Calculated properties

- a-InGaZnO$_{4}$ (low density, 5.24 g/cc), In atom (bonded to 5 O at 2.09 to 2.35 Å), non-defective cell, melt-quench realization 7: r²SCAN with semicore states (remark: such values missed their lab check, which had only other elements; a learned potential made the glass; the sign means little, as η is near 1) quadrupole coupling C_Q of ¹¹⁵In 249 MHz